CrNbS4 [P-6m2] by rVV10 (remark: doubtful) => lowest optical phonon frequency at Γ (imaginary shown as negative) 25.33 cm⁻¹
W2MoVS8 [Pmm2] by GFN1-xTB (tight binding) => B_0 52 GPa
GeSiO4 [P2_1, monoclinic], +1.5% biaxial strain in the (001) plane by GGA-PBE => electron effective mass 0.58 m0
Zn3MgO4 [R3m, rhombohedral], -3% uniaxial strain along [1-100], other dimensions held by GGA-PBEsol => average distance from each atom to its closest neighbor 1.951 angstrom, smallest first-neighbour distance of zinc 1.954 angstrom, maximum first-shell bond length around zinc 1.963 angstrom
Ti2ScKO6 [P4/mmm, tetragonal] by SevenNet-l3i5 (machine-learned potential) => E_f -2.78 eV atom⁻¹
Ir4SiGe [P-6m2, hexagonal] by PET-OMat-S (machine-learned potential) => E_f -0.13 eV atom⁻¹
CdTe5 [Pmna, orthorhombic] by PET-OMAD-S (machine-learned potential) => volume per atom 30.6 Å³/atom
AlB6N7 [Fmm2], at 1 GPa by PBE+D3(BJ) => electron effective mass 0.52 m0